formula & system & theory & remark & binding energy (positive if bound) relative to 2 separate atoms of interstitial F 7.2 Å into the Si (Fermi level at the VBM of Si) [eV] & binding energy (positive if bound) relative to 2 separate atoms of interstitial F 7.2 Å into the Si (Fermi level at mid-gap of Si) [eV] & binding energy (positive if bound) relative to 2 separate atoms of interstitial F 7.2 Å into the Si (Fermi level at the CBM of Si) [eV] \\
\hline
O vacancy with added 2 F near the interface of SiO2 on Si(001) (model 2) & 0.8 Å into the Si from interface 1 & hybrid DFT (HSE06) & one site in one model; not checked against measurements & 2.53 & 3.65 & 3.35 \\